the reaction CHNH* → HCN* + H* on Ni/Si-terminated NiSi(010) (axes b < a < c) was studied in optB88-vdW//rev-vdW-DF2 (remark: not checked against measurements), where its energy of reaction with all species adsorbed separately equals 0.22 eV. Within RPBE//rev-vdW-DF2, the reaction dmap* + N2H4* → Hdmap* + NH2NH* on Cu(111) (Hdmap: 1-dimethylamino-2-propanol, dmap: 1-dimethylamino-2-propoxide) is found to have an energy barrier measured from the isolated adsorbed reactants of 0.65 eV. Within rev-vdW-DF2//r2SCAN+rVV10, the reaction O-H* + HfCpCl3 → O-Hf(C5H5)Cl2* + HCl (HfCpCl3 = trichloro(cyclopentadienyl)hafnium) on a-Al2O3 with an OH site density of 7.2 sites/nm² (surface cell area 1.11 nm²) (remark: not checked against measurements; one patch of a glass that a learned potential made; other bonds change too; the slab has a lower form) is found to have a ΔE_r for forming the adsorbed products from the non-interacting reactants of -1.04 eV, a reaction energy from the separated reactants to the separated products of -0.56 eV and a product desorption energy of 0.48 eV. the dissociation of adsorbed CH3O into adsorbed HCHO and H on the Al/Ir-terminated IrAl(110) surface was studied in r2SCAN+rVV10//rev-vdW-DF2 (remark: the same calculation in rev-vdW-DF2 missed its lab check), where its activation energy (E_a) relative to the adsorbed reactant state equals 0.86 eV. Within rev-vdW-DF2, the step Si2H6* + Cl* → SiH3SiH2* + HCl* on Rh(111) with a preadsorbed Cl coverage of 6.0 nm⁻² (supercell area of 1.01 nm²) (remark: this method missed its lab check on clean surfaces' barriers; it may split as it lands; the path may rise further; only an estimate, as no saddle converged) is found to have an energy barrier measured from the isolated adsorbed reactants of 0.27 eV. An O atom (bonded to 1 In and 2 Zn; to 2 In and 2 Zn without the defect; 2.56 Å from the defect) at an O vacancy holding two H (charge 0; as two H on metals; the missing O was bonded to 4 In; nearest metals In at 2.3 Å, In at 2.6 Å, In at 2.6 Å, In at 2.8 Å and Zn at 3.0 Å) in amorphous indium zinc oxide with an atomic In:Zn ratio of 1:2 was studied in HSE06 on r2SCAN geometries (remark: such values missed their lab check; a learned potential made the glass), where its C_Q(¹⁷O) equals 4.66 MHz. Within PBEsol, structurally amorphous Mo80Al20 (generated by melt quenching) (remark: one sample is partly crystalline; not fully relaxed; a learned potential made the glass) is found to have a total DOS per atom at the Fermi energy of 0.75 states/(eV atom). Within CCSD(T)//ωB97X-D3(BJ), gas-phase formation of the bare Se⁺ ion via e⁻ + Se(SH) → Se⁺ + SH + 2e⁻ (remark: not checked against measurements) is found to have a 0 K thermochemical threshold energy of 12.19 eV. CH3O(ads) → CH3(ads) + O(ads) on the Ru(10-11) surface was studied in rev-vdW-DF2 (remark: this method missed its lab check), where its activation energy (E_a) relative to the adsorbed reactant state equals 1.29 eV. Antisite N on the Al sublattice in 2H-AlN (spin magnetic moments of 0 and 1 μB in charge states 0 and -1, respectively, metastable in charge state -1) was studied in r2SCAN, where its generalised configuration coordinate offset ΔQ between the 0 and -1 charge states equals 3.23 amu^½ Å and its maximum atomic displacement between charge states 0 and -1 equals 0.52 Å. A vacancy–P defect pair (V(Si)–P(Si)) in 4H-SiC (4H polytype, charge -1, spin 1, on the hexagonal site of Si and the quasi-cubic site of Si, about Cs symmetry, nucleus: Si with 4 C at 1.82 to 1.90 Å, 1.82 Å from the atom with the most spin, mean of 2 alike) was studied in r2SCAN on HSE06 geometries, where its spin density integrated over the atom's Voronoi cell equals 0.000 electrons. the dissociation of MoO(HCl)(NH2)Cl2* into MoO(NH2)Cl2* and HCl* on Mo/N-terminated β-Mo2N(001) was studied in RPBE//rev-vdW-DF2 (remark: this method puts whole depositions too far uphill), where its energy of reaction with all species adsorbed separately equals 0.02 eV. The reaction Hf(NMe2)4 → C8H23HfN4* + H* (by C-H scission; Hf(NMe2)4 = tetrakis(dimethylamido)hafnium) at a full inhibitor layer of bis(dimethylamino)dimethylsilane (bound by SiMe2(NMe2)2 → SiC4H12N* + C2H6N*; 1.3 per nm²) on bare W(110) (1.48 nm² cell) was studied in r2SCAN+rVV10 (remark: an unconfirmed saddle; the inhibitors move aside, over an unknown barrier), where its reacting C-H distance at the transition state equals 1.58 Å, its reacting H-W distance at the transition state equals 1.87 Å and its reacting C-W distance at the transition state equals 2.39 Å. Within HSE06 ΔSCF on r2SCAN+rVV10 geometries, an N atom (in C6H16MoN3; bonded to C and Mo) of the adsorbed product of the step O-Mo(NtBu)2(NMe2)* → O-Mo(NtBu)(NMe2)(NH)* + Me2C=CH2 (earlier: Mo(NtBu)2(NMe2)2 binds at O-H and loses NMe2 as HNMe2) on silanol-terminated SiO2 (α-cristobalite, (101) face) with 4.9 single ≡Si–OH sites per nm² (adsorbed at an areal density of 0.61/nm²) (remark: its lab check passed, but had no case like this; the product may have lower forms) is found to have a BE(N 1s) relative to E_vac of the surface prior to adsorption (single-line experimental calibration) of 403.35 eV. Ta(110) with adsorbed AlCl3 and no other surface species or termination layer (coverage 0.81 per nm², reacted: split into Al (on Ta) and 3 × Cl (on Ta), 3 Al-Cl bonds opened) was studied in vdW-DF2, where its shortest bond from adsorbate Al to surface Ta equals 2.70 Å. an N vacancy near the interface of Si3N4 on the polar faces of GaN (1.2 Å into amorphous Si3N4 from interface 1 (Ga face, (0001), of GaN), site bonded to 1 Ga + 2 Si) was studied in HSE06 (remark: one site in one model), where its spin-only total magnetic moment of the supercell, charge state -1 equals 0.00 μ_B and its minimum silicon–silicon separation across the vacancy in the -1 charge state equals 2.33 Å.